DFT results

Task: estimate the PBEsol result for SrPb5Te6 (C2/m) (on the lattice of SrCa5Te6) (remark: without LO-TO splitting).
Answer: top zone-centre optical mode 142 1/cm

Task: estimate the r²SCAN result for Ni₃Cu₂ (#166) (external pressure of 8 GPa) (remark: without LO-TO splitting).
Answer: top zone-centre optical mode 303 1/cm